Simulation summary

When CH<sub>3</sub>OH(ads) on Mo(110) with an initial acetylacetonate coverage of 2.3 per nm² (1.75 nm² cell, acac: acetylacetonate) is calculated with rev-vdW-DF2 (remark: the layer has a lower arrangement that the search missed), the smallest bond length between O of the adsorbate and Mo of the surface is 2.30 Å, the r(C–H) within the adsorbate is 1.10 Å, the r(C–O) within the adsorbate is 1.45 Å and the r(O–H) within the adsorbate is 1.00 Å.